Simulation summary

| Compound | Symmetry | Case | Theory | Remark | Result |
|---|---|---|---|---|---|
| AuAl2 | Fm-3m | free-standing 1.49 nm diameter [110] nanowire, 41 atoms per repeat, as Al27Au14, 300 K, current along the wire | RPBE on rescaled r²SCAN geometries | not checked against measurements; partly reconstructed from the ideal cut | ballistic conductance at E − EF = -0.2 eV 11.3 G₀; ballistic conductance at E − EF = -0.1 eV 10.3 G₀; ballistic conductance at E − EF = +0.1 eV 13.4 G₀; ballistic conductance at E − EF = +0.2 eV 12.8 G₀ |
| monoclinic HfO2 | P21/c | Ba on Hf's site next to a vacancy of O, charge -1, spin 1/2, on the O site with 3 Hf at a mean 2.08 Å, about C1 symmetry, nucleus: O with 4 Hf at 2.07 to 2.25 Å, 5.52 Å from the atom with the most spin | r²SCAN on HSE06 geometries | in a test radical the isotropic part was over 25% off the all-electron value | a_iso(¹⁷O) -9.01 MHz; anisotropic part b of the ¹⁷O hyperfine interaction (A∥ = a_iso + 2b) -1.49 MHz |
| the aqueous cleavage of the Si-Si bond of SiH2(NH2)-SiH3 (a cluster model of silicon-rich nitride) by water | - | 3 further explicit waters, in pure water, associative path | ωB97M-V/SMD//B3LYP-D4 | this method missed its lab check; the change with temperature is unreliable | free energy of activation ΔG_act (80 °C, max. rise from reactants or any prior minimum) 80.6 kJ mol⁻¹; log10(k_Eyring/s⁻¹) per bond at 80 °C in pure water 0.9; free energy of activation ΔG_act (160 °C, max. rise from reactants or any prior minimum) 93.8 kJ mol⁻¹; log10(k_Eyring/s⁻¹) per bond at 160 °C in pure water 1.6 |
| IrSi | Pnma, no. 62 | argon diffusing interstitially, Ar replacing and ejecting Si, along [010], the fastest direction, Ar pressure 1 bar, assuming the solution stays dilute and no compound forms | r²SCAN + harmonic transition-state theory | not checked against measurements; the small cell strains the interstitial, raising its energy; the small cell strains the saddle, raising its energy; one saddle of the network is mostly a move of host atoms, with an assumed prefactor; a lower path may have been missed | log10 permeability in atoms/(m·s) at 100 °C -126.7; log10 permeability in atoms/(m·s) at 400 °C -63.7; log10 permeability in atoms/(m·s) at 800 °C -34.5 |
| ZrC | Fm-3m, no. 225 | point defect Rh_Zr | r2SCAN meta-GGA | - | q_Bader(Rh) 0.47 e; atomic magnetic moment of rhodium 0 μB; relaxation volume ΔV_rel -5.7 Å³; d_min(Rh-C) 2.35 Å |
| ordered Hf0.5Zr0.5O2 | Pc, no. 7 | Mg_Hf–V_O complex, O site, 2 Hf + 1 Zr neighbours at a mean 2.11 Å, net moment 0 μB at charge 0 and 1 μB at charge -1 | HISS | such barriers missed their lab check, and real ones can be far lower | Marcus barrier for electron capture in charge state 0 0.01 eV |
| P_Ta substitutional defect in amorphous Ta50Si20N30 | - | site average | r2SCAN meta-GGA | not checked against measurements; a learned potential made the glass; some hops don't start from their lowest state; some hops differ from the host atom's; only 2 sites gave a value; sites were chosen for an easy hop of the host's atom | defect-pair binding energy with a neighbouring V_Ta (positive: attractive, negative: repulsive) 0.14 eV; vacancy-hop activation energy relative to Ta self-diffusion (migration barrier difference minus binding energy) -1.71 eV |
| elementary step Si3H8(ads) → SiH3SiHSiH3(ads) + H(ads) on CO-precovered (5.7 nm⁻²) δ-Ni2Si(100) with Ni termination, indexed in the b < a < c setting | - | supercell area of 1.05 nm² | harmonic transition-state theory on RPBE//rev-vdW-DF2 | the layer rearranges into a higher form than its reference, and a lower one may exist; an adsorbate has partly split | log10 kb (s⁻¹ per site, unit coverages) at 300 °C 9.2 |
| Si(100)-(2×1), with one Br on each dimer atom | - | etch step F2(g) → F (on a further Br) + F (on the site's neighbour Br), with the surface's Si-Br parted (the first reaction of F2 near the Si-Si back bond of (*Si)2SiBr2; once the site has reacted with 1 Br2), 1.18 nm² cell | r²SCAN+rVV10 | not checked against measurements; includes the strain of a crowded layer; one ligand starts as a bridge to another atom | binding energy of the reactant to the surface (negative if bound) -0.21 eV; product energy minus the sum of the isolated reactant energies -1.98 eV |
| a Ga dangling bond (backed by two Sb and one O) near the interface of Al2O3 on Ga-terminated GaSb(001) | - | 0.2 Å into the GaSb from interface 1, the upper cation-terminated (001) face of GaSb against Al2O3, total charge 0, reaction: Ga• + H2O → Ga-OH + H | r²SCAN + harmonic transition-state theory | one path at one site in one model; more than one step, with one saddle converged; the released atom ends up bonded, not free; the reactants have a lower arrangement; only H's modes are counted, with one too many at the saddle; no tunnelling; not checked against measurements | forward kinetic isotope effect, kH/kD, at 125 °C 3.2; forward kinetic isotope effect, kH/kD, at 400 °C 1.7 |
| amorphous oxide with a metal composition of In:Ga:Zn = 5:1:6 | - | O atom (neighbours Zn at 1.94 Å (which has 4 O), Zn at 1.94 Å (4 O), In at 2.14 Å (6 O); 3.61 Å from the defect) at an O vacancy (charge 0; the missing O was bonded to 1 In and 3 Zn; nearest metals In at 1.8 Å, Zn at 1.9 Å, Zn at 2.1 Å, Zn at 2.7 Å and Zn at 3.7 Å) | r²SCAN ΔSCF | not checked against measurements; a learned potential made the glass | EB(O 1s) − ⟨EB(O 1s, defect-free film)⟩ -0.20 eV |
| the reaction CH3CH(CH3)OH* → CH3CH(CH3)O* + H* on Ru(0001) precovered with 5.9 CH3 per nm² | - | 1.02 nm² cell | rev-vdW-DF2 | this method missed its lab check on clean surfaces' barriers | activation energy (Ea) relative to the adsorbed reactant state 0.53 eV; TS energy shift, covered minus clean surface, gas-referenced 0.15 eV |
| Ta2N | P-3m1 | free-standing 0.47 nm thick (01-11) film, 6 atomic layers, both faces Ta-terminated and cut 0.18 Å above the next N layer, 300 K, current along [2-1-10] | RPBE on rescaled r²SCAN geometries | not checked against measurements | G_ball/W 3.39 G₀/nm; ballistic Landauer conductance per cross-sectional area G/A 0.556 ×10¹⁵ S/m²; bulk-normalized ballistic conductance per area 0.818; electrical conductivity normalized to the bulk value for the same constant relaxation time 0.471 |
| monoclinic (P21/c) ZrO2 with K on 6.25% of the cation sites and compensating vacancies on 4.69% of the O sites | - | stress-free, one quasi-random Zr30K2O61 cell | DFT-LDA | not checked against measurements; a more distorted form of the stress-free polar phase is lower | relative energy with respect to the ferroelectric Pca2_1 phase -23.0 meV per formula unit |
| O vacancy capturing one H in amorphous In-Sc-O (In:Sc = 5:1) | - | - | DD-PBE0 | a learned potential made the glass; not checked against measurements; leaves out levels buried in the valence band; some of its traps are shallow in r2SCAN, and may ionise in a larger cell | scatter (standard deviation) over sites of the occupied Kohn-Sham defect level, q = -1 0.34 eV |
| wurtzite GaN | P63mc | Al on Ga's site next to Mn on Ga's site, charge +1, spin 3/2, about C1 symmetry, nucleus: Ga with 4 N at 1.93 to 2.00 Å, 3.22 Å from the atom with the most spin | DD-PBE0 on HSE06 geometries | the isotropic part lacks core polarization | ⁶⁹Ga isotropic hyperfine coupling 27.9 MHz; ⁶⁹Ga anisotropic hyperfine parameter b (A∥ = a + 2b) 1.76 MHz |
| amorphous oxide with a metal composition of In:Ga:Zn = 2:3:1 | - | In atom (bonded to 5 O; to 6 O without the defect; 2.62 Å from the defect) at an O vacancy (charge 0; the missing O was bonded to 1 In and 2 Ga; nearest metals Ga at 1.7 Å, Ga at 1.8 Å, In at 2.6 Å, In at 3.2 Å and Zn at 3.5 Å) | r2SCAN meta-GGA | such values missed their lab check, which had only other elements; a learned potential made the glass | indium-115 quadrupolar coupling C_Q 341 MHz; EFG tensor asymmetry 0.26 |
| hydrogen-terminated 4H-SiC(000-1) surface | - | reaction NH2(g) + H* → NH3(g) (abstraction by a radical) at a surface C atom, cell area 0.98 nm² | RPBE//r²SCAN+rVV10 | not checked against measurements | initial-state adsorption energy ΔE_ads (negative if energetically favourable) 0.03 eV; E(separated products) − E(separated reactants) -0.51 eV; net energy change for adsorption plus surface reaction, starting from separated reactants and excluding product desorption -0.52 eV; volatile by-product desorption energy 0.01 eV |
| amorphous oxide with a metal composition of In:Ga:Zn = 2:1:2 | - | H atom (neighbours Zn at 1.65 Å (which has 3 O), Zn at 1.69 Å (3 O); nearest O at 2.43 and 2.76 Å) at an O vacancy holding one H (charge -1; as H on metal; the missing O was bonded to 2 In and 2 Zn; nearest metals In at 2.0 Å, Zn at 2.0 Å, In at 2.1 Å, Zn at 2.3 Å and Ga at 3.4 Å) | r2SCAN meta-GGA | such values missed their lab check, which had only other elements; a learned potential made the glass; it may ionize in a larger cell; metals trap two of the electrons, and in HSE06 such forms are almost never as stable as charge +1 | quadrupolar coupling C_Q(²H) 0.072 MHz; EFG tensor asymmetry 0.24 |
| ZrSiO4 | I41/amd | P on Si's site, net spin 1 μB at charge 0 and 0 μB at charge -1, in a metastable form at charge 0 | HSE06 + one-dimensional multiphonon theory | one charge is never the lowest (negative U); it has rearranged away from the named sites; one vibration describes it poorly; near or past the s-wave limit, so it only shows fast capture; such values missed their lab check badly, and real capture can be far faster | direct non-radiative multiphonon capture cross-section for electrons at 300 K, defect initially in charge state 0 1.5e-13 cm²; direct non-radiative multiphonon capture cross-section for electrons at 150 K, defect initially in charge state 0 1.9e-13 cm²; direct non-radiative multiphonon capture cross-section for electrons at 450 K, defect initially in charge state 0 1.5e-13 cm²; electron trapping coefficient at 300 K via direct multiphonon emission, trap charge state 0 prior to capture 8.5e-07 cm³/s; thermal activation energy of σn near 300 K, electron capture at q = 0 0.00 eV |
| Si dangling bond (backed by two O and one Si) with added S near the interface of SiO2 on Si0.75Ge0.25(110) strained to Si | - | distance from interface 1 into the amorphous SiO2: 1.4 Å | HSE06 hybrid DFT | one site in one model; shallow levels aren't counted; a lower structure may be missing; the passivant also bonds to other atoms | charge state stable throughout the band gap of Si0.75Ge0.25 -1 e |
| freestanding Hf0.5Zr0.5O2 membrane with (100) faces and 6 cation layers, derived from the polar oIII polymorph (Pca2_1) | - | polar axis c, Hf and Zr in alternating planes, 1×2 cell, bare, doped with 1 Zn for Hf and 1 O vacancy per 51 Å² cell, dopants in the second cation layer at the face with the lower vacuum level before doping | r²SCAN+rVV10 | not checked against measurements | solution energy, taking up wurtzite ZnO and giving off monoclinic HfO2 1.069 eV per Zn; change in vacuum level difference upon doping (initially higher-E_vac face minus initially lower-E_vac face) -0.40 eV |
| reaction Mo(N(CH3)2)4(g) + 2 CH3OH(g) → Mo(s) + 4 HN(CH3)2(g) + 2 HCHO(g) | - | - | CCSD(T) with measured sublimation enthalpies | - | ΔH_rxn(298 K) -0.17 eV |
| alpha-quartz SiO2 | P3221, no. 154 | Hf_Si–N_O complex, charge +2, spin 1/2, about C1 symmetry, nucleus: O with 2 Si at 1.58 to 1.61 Å, 3.46 Å from the atom with the most spin | DD-PBE0 on HSE06 geometries | - | a_iso(¹⁷O) -2.05 MHz; anisotropic part b of the ¹⁷O hyperfine interaction (A∥ = a_iso + 2b) -2.03 MHz; e²qQ/h for ¹⁷O -5.32 MHz; integrated spin magnetization in the atom's Voronoi volume 0.009 electrons |